Simulation summary

r2SCAN+rVV10 run on Mn₂Se₂S [R3̄m, No. 166] finished: computed Eg = 0.00 eV
HSE06 run on SnHf₃C₂ MAX phase finished: computed Eg = 0.00 eV
r2SCAN+rVV10 run on CsK2HgBr5 [Immm] finished: computed Eg = 1.80 eV
HSE06 run on ScK₂HCl₆ [C2/m, No. 12] finished: computed Eg = 5.37 eV
HSE06 run on Dy₂PmCs₃Te₆ [C2/m, No. 12] (remark: 4f levels left out) finished: computed Eg = 1.88 eV
r2SCAN run on RbRu₂P₄O₁₄ [P1̄, No. 2] finished: computed Eg = 0.12 eV
r2SCAN run on Na₂N₂O₃·H₂O [Pbcm, No. 57] finished: computed Eg = 3.36 eV
HSE06 run on Zr4Co4Si7 [I4/mmm] finished: computed Eg = 0.00 eV